First-principles data

Compound, Space group, Theory, Enthalpy of formation [eV per atom]
ThH2Se, Pmmn, r²SCAN, -1.20
HgSeCl, P-1, r2SCAN+rVV10, -0.49
C6H8N2O2, "P21/c, monoclinic", r2SCAN+rVV10, -0.12
CaPtSn, "P-62m, hexagonal", r²SCAN, -0.96
CaFe2Al10, "Cmcm, orthorhombic", r²SCAN, -0.23
Ba4AlNbO8, "Cmmm, orthorhombic", r²SCAN, -3.13
Lu2GeI2, "R-3m, rhombohedral", r2SCAN+rVV10, -1.32
Fe4NiPt, Pmmm, r²SCAN, -0.12
MgAgZnAl, "F-43m, cubic", r²SCAN, -0.04
Mg3Ga2Cr12Se24, "I-4m2, tetragonal", r²SCAN, -0.92
VW4Cr, "P4/mmm, tetragonal", r²SCAN, 0.01
Ti10Si3As3, "P-62m, hexagonal", r²SCAN, -0.89
Pt2AuGe4, C2/m, r²SCAN, -0.23
Zr3Co6Si5, Pmmn, r²SCAN, -0.69
C9H7BrN2O4, P21, r2SCAN+rVV10, -0.22
RbAcS2, R-3m, r2SCAN+rVV10, -2.18